Computed values

derived from displacements and Berry phases for the dielectric response (r2SCAN) predicts that CaMgMn2O4 in Pc has an average polar-mode frequency ⟨ω⟩ of 374 cm⁻¹.
derived from displacements and Berry phases for the dielectric response (r2SCAN+U) predicts that BaMn4O12Sr3 in R-3m has an average polar-mode frequency ⟨ω⟩ of 130 cm⁻¹.